Calculated properties

Task: estimate the DFT (r2SCAN) result for Ag2Cr2SbS6 in C2/m (at 600 K).
Answer: cubic anharmonicity of the forces at classical thermal amplitudes as a percentage of the harmonic term 24, four-phonon scattering as a percentage of all scattering of heat-carrying phonons 24 and coherence contribution to lattice thermal conductivity in percent 8

Task: estimate the DFT (r2SCAN) result for monoclinic Y7ScO12 in No. 15 (at 600 K).
Answer: cubic anharmonicity of the forces at classical thermal amplitudes as a percentage of the harmonic term 20, four-phonon scattering as a percentage of all scattering of heat-carrying phonons 4 and coherence contribution to lattice thermal conductivity in percent 18

Q: What does DFT (r2SCAN) give for Sr3TeO6 in P21/c (at 600 K)?
A: The cubic anharmonicity of the forces at classical thermal amplitudes as a percentage of the harmonic term is 20, the four-phonon scattering as a percentage of all scattering of heat-carrying phonons is 27 and the coherence contribution to lattice thermal conductivity in percent is 42.

Q: What does r2SCAN+U give for AgCr(PO4)2 in P-1 (at 600 K)?
A: The cubic anharmonicity of the forces at classical thermal amplitudes as a percentage of the harmonic term is 22, the four-phonon scattering as a percentage of all scattering of heat-carrying phonons is 19 and the coherence contribution to lattice thermal conductivity in percent is 16.

Task: estimate the r2SCAN+rVV10 result for Sc2Te3 in P21/m (at 600 K).
Answer: cubic anharmonicity of the forces at classical thermal amplitudes as a percentage of the harmonic term 28, four-phonon scattering as a percentage of all scattering of heat-carrying phonons 9 and coherence contribution to lattice thermal conductivity in percent 8

Q: What does DFT (r2SCAN) give for monoclinic BaAuO2 in No. 12 (at 600 K)?
A: The cubic anharmonicity of the forces at classical thermal amplitudes as a percentage of the harmonic term is 28, the four-phonon scattering as a percentage of all scattering of heat-carrying phonons is 16 and the coherence contribution to lattice thermal conductivity in percent is 14.

Q: What does r2SCAN+U give for O'3-NaNiO2 in No. 12 (at 300 K)?
A: The cubic anharmonicity of the forces at classical thermal amplitudes as a percentage of the harmonic term is 15, the four-phonon scattering as a percentage of all scattering of heat-carrying phonons is 8 and the coherence contribution to lattice thermal conductivity in percent is 1.

Task: estimate the DFT (r2SCAN) result for TiSi2O6 in C2/c (at 300 K).
Answer: cubic anharmonicity of the forces at classical thermal amplitudes as a percentage of the harmonic term 13, four-phonon scattering as a percentage of all scattering of heat-carrying phonons 13 and coherence contribution to lattice thermal conductivity in percent 4

Task: estimate the DFT (r2SCAN) result for scheelite-type SrZnF4 (at 300 K).
Answer: cubic anharmonicity of the forces at classical thermal amplitudes as a percentage of the harmonic term 26, four-phonon scattering as a percentage of all scattering of heat-carrying phonons 18 and coherence contribution to lattice thermal conductivity in percent 24

Q: What does DFT (r2SCAN) give for D03 FeCo3 (at 600 K)?
A: The cubic anharmonicity of the forces at classical thermal amplitudes as a percentage of the harmonic term is 20, the four-phonon scattering as a percentage of all scattering of heat-carrying phonons is 30 and the coherence contribution to lattice thermal conductivity in percent is 3.

Task: estimate the DFT (r2SCAN) result for Cu2ZnSiS4 in Pmn21 (at 300 K).
Answer: cubic anharmonicity of the forces at classical thermal amplitudes as a percentage of the harmonic term 20, four-phonon scattering as a percentage of all scattering of heat-carrying phonons 12 and coherence contribution to lattice thermal conductivity in percent 2

Task: estimate the DFT (r2SCAN) result for Ba5Au2O8 in I4/mmm (at 300 K).
Answer: cubic anharmonicity of the forces at classical thermal amplitudes as a percentage of the harmonic term 18, four-phonon scattering as a percentage of all scattering of heat-carrying phonons 15 and coherence contribution to lattice thermal conductivity in percent 13

Q: What does r2SCAN+U+rVV10 give for monoclinic VO(OH)2 in No. 15 (at 300 K)?
A: The cubic anharmonicity of the forces at classical thermal amplitudes as a percentage of the harmonic term is 18, the four-phonon scattering as a percentage of all scattering of heat-carrying phonons is 8 and the coherence contribution to lattice thermal conductivity in percent is 1.

Q: What does DFT (r2SCAN) give for monoclinic Ca2RhTiO6 in No. 14 (at 600 K)?
A: The cubic anharmonicity of the forces at classical thermal amplitudes as a percentage of the harmonic term is 22, the four-phonon scattering as a percentage of all scattering of heat-carrying phonons is 12 and the coherence contribution to lattice thermal conductivity in percent is 25.

Task: estimate the r2SCAN+rVV10 result for cubic Cs2SeCl6 in No. 225 (at 300 K).
Answer: cubic anharmonicity of the forces at classical thermal amplitudes as a percentage of the harmonic term 22, four-phonon scattering as a percentage of all scattering of heat-carrying phonons 17 and coherence contribution to lattice thermal conductivity in percent 12

Q: What does r2SCAN+rVV10 give for hexagonal WMoSe3S in No. 187 (at 600 K)?
A: The cubic anharmonicity of the forces at classical thermal amplitudes as a percentage of the harmonic term is 17, the four-phonon scattering as a percentage of all scattering of heat-carrying phonons is 5 and the coherence contribution to lattice thermal conductivity in percent is 0.00.